Task: estimate the DFT-r2SCAN result for Pt$_{2}$Ni$_{8}$Ga in No. 12.
Answer: net magnetic moment μ 0.5 Bohr magnetons per atom

Q: What does HISS give for CrCoPt2 in P4/mmm?
A: The net magnetic moment μ is 1.6 Bohr magnetons per atom.

Task: estimate the DFT-r2SCAN result for a (11$\bar{2}$0)-oriented MoRu$_{4}$Co surface in No. 187 (8.1 Å thick).
Answer: net magnetic moment μ 0.5 Bohr magnetons per atom

Q: What does DFT (LDA) give for the (11-20) surface of RuCo2Ni in P-6m2 (7.7 Å film)?
A: The net magnetic moment μ is 1.0 Bohr magnetons per atom.

Task: estimate the r²SCAN+rVV10 result for A-site-ordered perovskite Al4Mn3YO12 (remark: not the ground state).
Answer: net magnetic moment μ 0.6 Bohr magnetons per atom

Task: estimate the DFT-HSE06 result for CoAlO$_{4}$ in No. 65.
Answer: net magnetic moment μ 0.3 Bohr magnetons per atom

Q: What does DFT-PBEsol give for LaVOSe2 in C2/m?
A: The net magnetic moment μ is 0.4 Bohr magnetons per atom.

Task: estimate the MS1 result for NbVMo$_{2}$F$_{12}$ in No. 139 (remark: not the ground state).
Answer: net magnetic moment μ 0.5 Bohr magnetons per atom

Q: What does DFT-r2SCAN give for a (10$\bar{1}$1)-oriented V$_{7}$Fe$_{6}$ surface in No. 166 (4.0 Å thick) (remark: doubtful)?
A: The net magnetic moment μ is 1.4 Bohr magnetons per atom.

Q: What does DFT-r2SCAN give for MgMnAu$_{2}$ in No. 225?
A: The net magnetic moment μ is 1.1 Bohr magnetons per atom.

Q: What does HISS give for a (0001)-oriented rhombohedral neodymium oxide fluoride surface in No. 166 (6.5 Å thick)?
A: The net magnetic moment μ is 1.0 Bohr magnetons per atom.

Task: estimate the DFT-HSE06 result for AgCo4MnTe5Se3 in Cm.
Answer: net magnetic moment μ 0.3 Bohr magnetons per atom

Task: estimate the DFT-r2SCAN result for BaVO3 in R-3m.
Answer: net magnetic moment μ 0.2 Bohr magnetons per atom

Task: estimate the DFT-PBEsol result for the (001) surface of Tl2RuCl2Br4 in No. 12 (11.6 Å thick layer).
Answer: net magnetic moment μ 0.2 Bohr magnetons per atom

Q: What does DFT-HSE06 give for a (100)-oriented HfFe$_{4}$Ge$_{2}$ surface in No. 136 (6.9 Å thick)?
A: The net magnetic moment μ is 1.6 Bohr magnetons per atom.

Q: What does HISS give for CsGdSe$_{2}$ in No. 166?
A: The net magnetic moment μ is 1.8 Bohr magnetons per atom.

Task: estimate the DFT-PBEsol result for cobalt(II) chromate in No. 63.
Answer: net magnetic moment μ 0.1 Bohr magnetons per atom

Q: What does vdW-DF-cx give for Fe$_{3}$Pt$_{2}$Ni in No. 123?
A: The net magnetic moment μ is 1.6 Bohr magnetons per atom.

Task: estimate the N12 result for a slab model of the (100) surface of copper(II) niobate (≈11-Å-thick layer with the outermost O substituted by Se, indices in the ordered crystal's lattice basis).
Answer: net magnetic moment μ 0.0 Bohr magnetons per atom

Q: What does LDA+U give for a (100)-oriented copper(II) tantalate surface in No. 2 (10.9 Å thick) (remark: not the ground state)?
A: The net magnetic moment μ is 0.1 Bohr magnetons per atom.

Task: estimate the DFT-PBEsol result for a (010)-oriented RhCo$_{4}$Pt$_{3}$ surface in No. 12 (6.6 Å thick).
Answer: net magnetic moment μ 1.2 Bohr magnetons per atom

Q: What does HSE12 give for a (10$\bar{1}$0)-oriented MnHfSb$_{2}$ surface in No. 164 (10.3 Å thick)?
A: The net magnetic moment μ is 1.1 Bohr magnetons per atom.

Task: estimate the DFT-HSE06 result for a (110)-oriented CrRh$_{2}$Te$_{4}$ surface in No. 12 (11.3 Å thick).
Answer: net magnetic moment μ 0.6 Bohr magnetons per atom

Q: What does DFT-PBEsol give for FeAu$_{3}$Al$_{2}$ in No. 123?
A: The net magnetic moment μ is 0.5 Bohr magnetons per atom.

Task: estimate the DFT-HSE06 result for a slab model of the (001) surface of silver nickel oxide (thickness ≈ 7 Å, indices referred to the ordered cell).
Answer: net magnetic moment μ 0.2 Bohr magnetons per atom

Task: estimate the DFT-PBEsol result for Mn$_{3}$Fe$_{4}$ in No. 12.
Answer: net magnetic moment μ 1.5 Bohr magnetons per atom

Task: estimate the DFT-r2SCAN result for the (100) surface of Fe3Ni2 in Pmna (8.0 Å film).
Answer: net magnetic moment μ 2.0 Bohr magnetons per atom

Task: estimate the HISS result for a (010)-oriented Co$_{5}$NiGa$_{6}$ surface in No. 65 (6.0 Å thick).
Answer: net magnetic moment μ 0.7 Bohr magnetons per atom

Q: What does DFT-HSE06 give for a nanosheet of Sb$_{2}$CrS$_{6}$ in No. 12 (2-layer)?
A: The net magnetic moment μ is 0.3 Bohr magnetons per atom.

Task: estimate the DFT (LDA) result for a nanosheet of MnSnSe$_{4}$ in No. 10 (2-layer).
Answer: net magnetic moment μ 0.5 Bohr magnetons per atom

Q: What does DFT-PBEsol give for the (10-10) surface of MnCo in P-3m1 (4.2 Å film) (remark: doubtful)?
A: The net magnetic moment μ is 0.7 Bohr magnetons per atom.

Task: estimate the HSEsol result for a (001)-oriented Ni$_{4}$ZnO$_{5}$ surface in No. 71 (21.9 Å thick) (remark: not the ground state).
Answer: net magnetic moment μ 0.8 Bohr magnetons per atom